| Crystal | Space group | System | Method | Remark | Result |
|---|---|---|---|---|---|
| KF | - | (001) film, about 14 Å thick | r2SCAN meta-GGA | - | electron affinity 0.33 eV |
| Bi2Sb4Se6Te3 | C2/m | - | PBEsol+D3(BJ) | doubtful: the gap is so narrow that the bands may be inverted | mean electron mass 0.11 m_e |